{"formula": "beta-gallia", "case": "As substitutional on O, 3-fold Ga-coordinated O site, mean distance 1.91 Å, total magnetic moment 1 μB for q = 0 and 0 μB for q = -1", "xc": "HSE", "remark": "one charge is never the lowest (negative U); such values missed their lab check", "ΔE_rel at q = 0, initial geometry q = -1 [eV]": 1.03, "S (q = 0, from the q = -1 geometry)": 35, "ħω_eff, charge state q = 0, along the 0/-1 configuration coordinate [meV]": 23, "ΔE_rel at q = -1, initial geometry q = 0 [eV]": 1.09, "S (q = -1, from the q = 0 geometry)": 35, "ħω_eff, charge state q = -1, along the 0/-1 configuration coordinate [meV]": 25}
{"formula": "Ru2Si", "sg": "Pnma", "case": "monocrystalline with (011) top facet, current flow along [100], zero surface specularity", "xc": "r²SCAN + a Boltzmann size-effect model", "remark": "not checked against measurements; its bulk resistivity comes from a calculation that missed its lab check", "resistivity at 295 K for a film thickness of 5 nm [μΩ cm]": 79.8, "resistivity at 295 K for a film thickness of 10 nm [μΩ cm]": 68.0, "resistivity at 295 K for a film thickness of 20 nm [μΩ cm]": 62.3}
{"formula": "NH2NH adsorbed on Mo(110) precovered with 1.7 (CH3)3CN per nm²", "case": "1.75 nm² cell", "xc": "RPBE//rev-vdW-DF2", "remark": "the same calculation in rev-vdW-DF2 missed its lab check on clean surfaces; the clean surface's cell may differ in width", "adsorption energy difference from the bare surface (positive if weaker) [eV]": 0.09}
{"formula": "diffusion of the Ni vacancy along the Σ5 (310)[001] symmetric tilt grain boundary in CsCl-type NiAl", "xc": "r²SCAN", "remark": "not checked against measurements", "segregation energy referenced to the identical defect in bulk NiAl (negative values favor segregation) [eV]": -0.07}
{"formula": "hydroxylated α-Al2O3(0001), with 15.3 bridging OH per nm²", "case": "Zr atom (in C9H17N2Zr; bonded to 2 N and 5 C, and to 3 O of the surface) of the adsorbed product of the step O-H* + ZrCp(NMe2)3 → O-Zr(C5H5)(NMe2)2* + HNMe2, coverage 0.73 per nm²", "xc": "r²SCAN ΔSCF on r²SCAN+rVV10 geometries", "remark": "not checked against measurements; the product may have lower forms; less sure for a transition metal in a compound", "core-level Zr 3d5/2 binding-energy shift (relative to Zr bonded to 3 N and 5 C in gaseous ZrCp(NMe2)3) [eV]": -0.34, "initial-state part of the Zr 3d5/2 shift (relative to Zr bonded to 3 N and 5 C in gaseous ZrCp(NMe2)3) [eV]": 0.38, "final-state (screening) part of the Zr 3d5/2 shift (relative to Zr bonded to 3 N and 5 C in gaseous ZrCp(NMe2)3) [eV]": -0.72}
{"formula": "HfH2⁺ formation from gas-phase HfH2F (e⁻ + HfH2F → HfH2⁺ + F + 2e⁻)", "xc": "r²SCAN-D4//ωB97X-D3(BJ)", "remark": "not checked against measurements; a structure keeps a stray imaginary mode", "thermochemical onset at 0 K [eV]": 14.26}
{"formula": "gas-phase DEA reaction CH3CHF2 + e⁻ → CH3CHF + F⁻", "case": "parent molecule: 1,1-difluoroethane", "xc": "ωB97M-V//ωB97X-D3(BJ)", "remark": "not checked against measurements", "thermochemical onset at 0 K [eV]": 1.85}
{"formula": "AlN (aluminum nitride)", "case": "Mn substitutional on Al, charge state 0, 4 unpaired spins, defect concentration 1e20 cm⁻³", "xc": "PBEsol (partly with r²SCAN force constants) + T-matrix and Boltzmann transport", "remark": "the same calculation in r2SCAN missed its lab check; leaves out scattering by the defect's spin or reorientation; sensitive to a small gap between the defect's levels", "mean phonon relaxation rate due to defect scattering at 2 THz [ns⁻¹]": 2.5, "mean phonon relaxation rate due to defect scattering at 3 THz [ns⁻¹]": 20, "mean phonon relaxation rate due to defect scattering at 4 THz [ns⁻¹]": 140, "mean phonon relaxation rate due to defect scattering at 6 THz [ns⁻¹]": 170, "mean phonon relaxation rate due to defect scattering at 8 THz [ns⁻¹]": 94, "mean phonon relaxation rate due to defect scattering at 12 THz [ns⁻¹]": 77}
{"formula": "monoclinic (P21/c) ZrO2 with Er on 6.25% of the cation sites and compensating vacancies on 1.56% of the O sites", "case": "stress-free, one quasi-random Zr30Er2O63 cell", "xc": "GGA-PBEsol", "remark": "not checked against measurements", "direction-averaged optical permittivity": 5.20}
{"formula": "Rh(111) clean surface", "case": "reaction MoCl5 → MoCl4* + Cl* (dissociative adsorption), lateral cell area of 0.99 nm²", "xc": "transition-state theory on rev-vdW-DF2//r²SCAN+rVV10", "remark": "r2SCAN+rVV10 missed its lab check on barriers; its electronic state is in doubt; r2SCAN+rVV10's magnetism here may be an artefact", "log10(k/s⁻¹) from the adsorbed state at 100 °C": 10.7, "log10(k/s⁻¹) from the adsorbed state at 200 °C": 11.1, "log10(k/s⁻¹) from the adsorbed state at 300 °C": 11.4, "log10(k/s⁻¹) from the adsorbed state at 400 °C": 11.6}
{"formula": "4H-silicon carbide", "sg": "P6_3mc", "case": "H diffusing interstitially, path: the lowest for long-range travel within one plane, charge -1", "xc": "r²SCAN", "remark": "a rival form or path lies close; it may have changed its form; not checked against measurements", "activation energy for migration in the most favorable orientation, uniaxially stressed along [100] to +1% strain [eV]": 2.445}
{"formula": "clean Si(001)-2x1 with its in-plane lattice constant changed by +3.0%", "case": "reaction Ge (second layer) + Si (top layer) → Ge (top layer) + Si (second layer) (direct exchange between the top two layers; the two bonded atoms swap places directly, with no adatom or vacancy to help), lateral cell area of 2.51 nm²", "xc": "rev-vdW-DF2//r²SCAN+rVV10", "remark": "not checked against measurements; a bare dimer is flat rather than buckled in some state; on this stretched face a flat dimer may be lower; other bonds change too", "reaction energy (ΔE_rxn) [eV]": -0.32}
{"formula": "molecular O2 at an interstitial site in a-InGaZnO4 with a reduced density of 5.24 g/cm³", "case": "site by a void, relaxed structure for q = 0: triplet O2, zero metal coordination on each O", "xc": "HISS", "remark": "a learned potential made the glass; not checked against measurements, and a related check on crystals missed; one site in one model", "transition level ε(−2/0) measured down from the CBM [eV]": 0.67, "transition level ε(−1/0) measured down from the CBM [eV]": 0.23, "transition level ε(−2/−1) measured down from the CBM [eV]": 1.10}
{"formula": "amorphous In-Ga-Zn oxide (In:Ga:Zn = 1:3:2)", "case": "Zn atom (bonded to 4 O; 3.35 Å from the defect) at an O vacancy (charge +2; the missing O was bonded to 3 Ga; nearest metals Ga at 1.7 Å, Ga at 1.9 Å, Zn at 3.1 Å, Zn at 3.3 Å and Ga at 3.4 Å)", "xc": "r²SCAN", "remark": "such values missed their lab check; a learned potential made the glass; includes a lasting rearrangement of the glass", "⁶⁷Zn quadrupolar coupling constant C_Q [MHz]": 21.3, "EFG tensor asymmetry": 0.49}
{"formula": "the gas-phase reaction Ge(NiPr2)4 → Ge(NiPr2)3 + NiPr2", "xc": "r²SCAN-D4//PBE0-D3(BJ)", "remark": "not checked against measurements", "bond dissociation enthalpy at 298 K [kJ mol⁻¹]": 179.8}
{"formula": "Sc-doped Σ9 (221)[1-10] symmetric tilt grain boundary of fcc Cu", "case": "replacing copper 3.4 Å from the grain-boundary plane, one solute atom for every 0.77 nm²", "xc": "r²SCAN", "remark": "this method missed its lab check", "segregation energy from substitutional solution in bulk copper (negative when the solute is bound) [eV]": -0.17}
{"formula": "the gas-phase dissociative ionization e⁻ + HfPh(OMe)3 → Hf(OMe)3⁺ + Ph + 2 e⁻", "xc": "r²SCAN-D4//ωB97X-D3(BJ)", "remark": "not checked against measurements", "thermochemical onset at 0 K [eV]": 9.56}
{"formula": "bond scission of adsorbed CH3I that gives CH3* and I* on cobalt (0001)", "xc": "optB88-vdW//rev-vdW-DF2", "remark": "not checked against measurements", "surface reaction energy ΔE, each adsorbate in its own cell [eV]": -1.55}
{"formula": "gaseous La(iPrCp)3⁻", "case": "doublet, rearranged, anion of: tris(isopropylcyclopentadienyl)lanthanum", "xc": "ωB97X-D3(BJ)", "La-C distance (min.) [angstrom]": 2.826}
{"formula": "NbSi2", "sg": "P6222", "case": "interstitial N", "xc": "RPBE + defect scattering theory", "remark": "not checked against measurements", "orientationally averaged specific residual resistivity (dilute limit) [μΩ cm per at.%]": 49.2}
{"formula": "single Ru adatom on W(110) with 0.25 ML Ni substituted into the top layer", "xc": "transition-state theory on RPBE with r²SCAN+rVV10's prefactor", "remark": "not checked against measurements; the added element's arrangement is assumed", "per-path rate constant for hopping in the lowest-barrier direction at 25 °C [s⁻¹]": 0.0013, "per-path rate constant for hopping in the lowest-barrier direction at 100 °C [s⁻¹]": 1.5, "per-path rate constant for hopping in the lowest-barrier direction at 250 °C [s⁻¹]": 4600, "per-path rate constant for hopping in the lowest-barrier direction at 400 °C [s⁻¹]": 400000}
{"formula": "gaseous SiMe3Br", "xc": "PBE0-D3(BJ)", "R(Si-C), central atom-ligand [angstrom]": 1.862, "R(Si-Br), central atom-ligand [angstrom]": 2.248, "IAO charge on the central Si [e]": 1.15, "Bader charge of the central Si atom [e]": 2.81}
{"formula": "wurtzite AlN co-doped with Ca (16.7% of cation sites) and Si (16.7% of cation sites)", "case": "(0001) film, equibiaxial strain +2%, one SQS realization, cell contents Al32Ca8Si8N48", "xc": "r²SCAN+rVV10", "cell volume normalized per cation site [Å^3]": 22.82, "c/a ratio": 1.543, "mean wurtzite internal parameter u": 0.3891, "average in-plane stress (positive = tensile, negative = compressive) [GPa]": 6.9}
{"formula": "Si(100)-(2×1), with one NH2 and one H on each dimer, and every NH2 on the same side of the row", "case": "band of the symmetric N-H stretch of NH2 bonded to Si (4 modes per cell) at the reacting site before the step N-H* + MoO2Cl2 → N-MoO2Cl* + HCl, 1.2 nm² cell", "xc": "rev-vdW-DF2", "remark": "not checked against measurements", "IR intensity per cell with the field normal to the surface [km/mol]": 14}